Sr3Lu4O9 [R3]
functional: r2SCAN shifted to the HSE06 gap
refractive index at 589 nm (across c): 1.91
refractive index at 589 nm (along c): 1.93

Li<sub>6</sub>B<sub>4</sub>O<sub>9</sub> [#14]
functional: r2SCAN shifted to the HSE06 gap
refractive index at 589 nm (at 6° from a): 1.50
refractive index at 589 nm (along b): 1.59
refractive index at 589 nm (nearly perpendicular to the ab plane): 1.60

Ba3HfF10 [Cmcm]
functional: r2SCAN shifted to the HSE06 gap
refractive index at 589 nm (along a): 1.56
refractive index at 589 nm (along b): 1.54
refractive index at 589 nm (along c): 1.56

CoAgCsCl<sub>4</sub> [#11]
functional: r2SCAN+U+rVV10 shifted to the HSE06 gap
refractive index at 589 nm (along b): 1.78
refractive index at 589 nm (at 22° from c): 1.79
refractive index at 589 nm (at 38° from a): 1.83

HfY<sub>2</sub>O<sub>5</sub> [#63]
functional: r2SCAN shifted to the HSE06 gap
refractive index at 589 nm (along a): 1.86
refractive index at 589 nm (along b): 1.89
refractive index at 589 nm (along c): 1.88

MgGdB<sub>5</sub>O<sub>10</sub> [#14]
functional: r2SCAN shifted to the HSE06 gap
refractive index at 589 nm (at 20° from a): 1.65
refractive index at 589 nm (along b): 1.67
refractive index at 589 nm (at 61° from c): 1.68

EuCsO<sub>2</sub> [#194]
functional: r2SCAN shifted to the HSE06 gap
refractive index at 589 nm (across c): 1.98
refractive index at 589 nm (along c): 1.87

C<sub>19</sub>H<sub>16</sub>N<sub>2</sub>O<sub>2</sub> [#2]
functional: r2SCAN+rVV10 shifted to the HSE06 gap
refractive index at 589 nm (at 44° from a): 1.60
refractive index at 589 nm (at 46° from c): 1.88
refractive index at 589 nm (at 34° from b): 2.15

CrAl<sub>3</sub>O<sub>6</sub> [#7]
functional: r2SCAN+U shifted to the HSE06 gap
refractive index at 589 nm (along a): 1.85
refractive index at 589 nm (along b): 1.85
refractive index at 589 nm (perpendicular to the ab plane): 1.87

C<sub>25</sub>H<sub>32</sub>N<sub>2</sub>O<sub>7</sub> [#1]
functional: r2SCAN+rVV10 shifted to the HSE06 gap
refractive index at 589 nm (at 48° from b): 1.62
refractive index at 589 nm (at 49° from b): 1.64
refractive index at 589 nm (at 23° from c): 1.71

alluaudite-type NaMn<sub>3</sub>H<sub>2</sub>P<sub>3</sub>O<sub>12</sub>
functional: r2SCAN+U shifted to the HSE06 gap
refractive index at 589 nm (at 51° from c): 1.65
refractive index at 589 nm (at 27° from a): 1.66
refractive index at 589 nm (along b): 1.69

CoMg<sub>30</sub>BiO<sub>32</sub> [#123]
functional: r2SCAN+U shifted to the HSE06 gap
refractive index at 589 nm (across c): 1.82
refractive index at 589 nm (along c): 1.81

V<sub>13</sub>BaO<sub>18</sub> [#1]
functional: r2SCAN+U shifted to the HSE06 gap
refractive index at 589 nm (at 10° from b): 2.74
refractive index at 589 nm (at 52° from a): 2.25
refractive index at 589 nm (at 37° from c): 2.84

BaHf(AsO4)2 [C2/m]
functional: r2SCAN shifted to the HSE06 gap
refractive index at 589 nm (along b): 1.72
refractive index at 589 nm (at 7° from a): 1.74
refractive index at 589 nm (nearly perpendicular to the ab plane): 1.77

C<sub>3</sub>H<sub>8</sub>O<sub>6</sub>P<sub>2</sub>Zn [#14]
functional: r2SCAN+rVV10 shifted to the HSE06 gap
refractive index at 589 nm (along b): 1.61
refractive index at 589 nm (at 52° from c): 1.61
refractive index at 589 nm (at 27° from a): 1.62

AlNiNaF<sub>6</sub> [#102]
functional: r2SCAN+U shifted to the HSE06 gap
refractive index at 589 nm (across c): 1.42
refractive index at 589 nm (along c): 1.44

Cs5PaS5 [C2]
functional: r2SCAN+rVV10 shifted to the HSE06 gap
refractive index at 589 nm (along b): 2.01
refractive index at 589 nm (at 33° from a): 2.08
refractive index at 589 nm (at 53° from c): 2.10

TcLaSrN<sub>4</sub> [#11]
functional: r2SCAN shifted to the HSE06 gap
refractive index at 589 nm (nearly perpendicular to the ab plane): 2.58
refractive index at 589 nm (along b): 2.60
refractive index at 589 nm (at 5° from a): 2.76

Ag<sub>2</sub>RbCsBr<sub>4</sub> [#123]
functional: r2SCAN+rVV10 shifted to the HSE06 gap
refractive index at 589 nm (across c): 2.03
refractive index at 589 nm (along c): 1.84

TlRuF6 [R-3m]
functional: r2SCAN shifted to the HSE06 gap
refractive index at 589 nm (across c): 1.89
refractive index at 589 nm (along c): 1.96

HgTbKBr<sub>6</sub> [#163]
functional: r2SCAN+rVV10 shifted to the HSE06 gap
refractive index at 589 nm (across c): 1.96
refractive index at 589 nm (along c): 1.91

CuLiF<sub>4</sub> [#14]
functional: r2SCAN shifted to the HSE06 gap
refractive index at 589 nm (at 9° from a): 1.78
refractive index at 589 nm (along b): 1.93
refractive index at 589 nm (nearly perpendicular to the ab plane): 2.13

CrZnF<sub>5</sub> [#15]
functional: r2SCAN+U shifted to the HSE06 gap
refractive index at 589 nm (at 4° from c): 1.53
refractive index at 589 nm (along b): 1.56
refractive index at 589 nm (nearly perpendicular to the bc plane): 1.57

B<sub>6</sub>As (boron subarsenide) [#166]
functional: r2SCAN shifted to the HSE06 gap
refractive index at 589 nm (across c): 2.75
refractive index at 589 nm (along c): 2.85